formula & space group & case & method & result \\
\hline
V₅B₆(081) slab & No. 65 & - & r²SCAN & specific surface energy 3.6 J/m^2 \\
BeGa₂GeAs₄ & No. 121 & - & r2SCAN+rVV10 & compression modulus 77 GPa \\
Ta₂CP & No. 194 & - & r²SCAN & magnetic moment per atom 0.0 Bohr magnetons per atom \\
LiSn2Te3 & R-3m & (0001) surface & r2SCAN+rVV10 & specific surface energy 0.2 J/m^2 \\